Calculations on the 119Sn Mössbauer resonance in Ba₂SnS₄ [Ama2] with r²SCAN+rVV10 yield a Sn isomer shift δ (vs. CaSnO₃ or SnO₂) of 1.28 mm/s, a nuclear quadrupole splitting of Sn of -0.29 mm/s, a principal component of the electric field gradient at the tin site of 3.44 ×10²¹ V/m² and a quadrupole asymmetry parameter for tin of 0.14.

With r²SCAN+rVV10, we obtain for C10H8CdClN3S [P-1] an energy above the convex hull of 213 meV per atom, an E_coh per atom of 4.94 eV/atom and a D_calc of 2.10 g/cc.

With DFT-r2SCAN, we obtain for GaTaO₄ [Cmmm] a C44 of 113 GPa, a C55 of 102 GPa and a C66 of 47.9 GPa.

With DFT-r2SCAN, we obtain for Ag₃Zn₇Ga₂ [P2/m] a mean atoms-in-molecules (AIM) basin volume for Ag of 18.4 Å3, a mean atoms-in-molecules (AIM) basin volume for Zn of 14.5 Å3 and a mean atoms-in-molecules (AIM) basin volume for Ga of 17.8 Å3.